{"formula": "RbAgHgS2", "sg": "Cmme", "xc": "r2SCAN+rVV10", "heat of formation [eV per atom]": -0.58}
{"formula": "Y2ON", "sg": "P-6m2, no. 187", "xc": "r2SCAN", "heat of formation [eV per atom]": -2.43}
{"formula": "LaC", "sg": "I4/mmm, no. 139", "xc": "r2SCAN", "heat of formation [eV per atom]": 0.24}
{"formula": "SiCl2", "sg": "Cmcm", "xc": "r2SCAN+rVV10", "heat of formation [eV per atom]": -1.17}
{"formula": "Hg3GeF6", "sg": "P2/m, no. 10", "xc": "rev-vdW-DF2", "heat of formation [eV per atom]": -1.76}
{"formula": "PbGeS3", "sg": "Cc, no. 9", "xc": "r2SCAN", "heat of formation [eV per atom]": -0.50}
{"formula": "KMo3S6", "sg": "P-62m, no. 189", "xc": "r2SCAN+rVV10", "heat of formation [eV per atom]": -1.00}
{"formula": "ZrSnO4", "sg": "Pmn2_1, no. 31", "xc": "r2SCAN+rVV10", "heat of formation [eV per atom]": -2.84}
{"formula": "mercuric chloride (HgCl2)", "sg": "Pnma, no. 62", "lab value": "formation enthalpy -224.3 kJ/mol, or -0.7749 eV/atom (298.15 K)", "xc": "r2SCAN", "heat of formation [eV per atom]": -0.80}
{"formula": "barium zincate (BaZnO2)", "sg": "P3_121, no. 152", "xc": "PBE", "heat of formation [eV per atom]": -2.03}
{"formula": "Na2TlLuO4", "sg": "P2/c, no. 13", "xc": "r2SCAN", "heat of formation [eV per atom]": -2.11}
{"formula": "SbIO6", "sg": "R3, no. 146", "xc": "r2SCAN+rVV10", "heat of formation [eV per atom]": -0.69}
{"formula": "CsUO3Cl", "sg": "P2_1/m, no. 11", "xc": "r2SCAN", "heat of formation [eV per atom]": -2.94}
{"formula": "ordered Hg0.75Cd0.25", "sg": "P6_3/mmc, no. 194", "xc": "r2SCAN+rVV10", "heat of formation [eV per atom]": 0.02}
{"formula": "TiMoO2(PO4)2", "sg": "C2/c", "xc": "r2SCAN+rVV10", "heat of formation [eV per atom]": -2.53}
{"formula": "C40 TaSi2", "sg": "P6222", "lab value": "formation enthalpy -0.405 eV/atom (approximate value)", "xc": "r2SCAN", "heat of formation [eV per atom]": -0.46}
{"formula": "TiMo2Ga", "sg": "Fm-3m, no. 225", "xc": "LDA", "heat of formation [eV per atom]": 0.04}
{"formula": "Zn2Si2O3(PO4)2", "sg": "P1, no. 1", "xc": "r2SCAN", "heat of formation [eV per atom]": -2.45}
{"formula": "K3Be2F7", "sg": "C2/c, no. 15", "case": "non-spin-polarized", "xc": "r2SCAN+rVV10", "heat of formation [eV per atom]": -3.35}
{"formula": "In5Sn3Ta4S8", "sg": "P3m1", "xc": "r2SCAN+rVV10", "heat of formation [eV per atom]": -0.78}
{"formula": "Hg3ZrTe2Br6", "sg": "P-3m1, no. 164", "xc": "r2SCAN+rVV10", "heat of formation [eV per atom]": -0.91}
{"formula": "LiNi2Ge2", "sg": "P-3m1, no. 164", "xc": "r2SCAN", "heat of formation [eV per atom]": -0.30}
{"formula": "SrMgBiH", "sg": "P-3m1, no. 164", "xc": "r2SCAN", "heat of formation [eV per atom]": -0.68}
{"formula": "W2MoS6", "sg": "Cm, no. 8", "xc": "r2SCAN+D4", "heat of formation [eV per atom]": -0.95}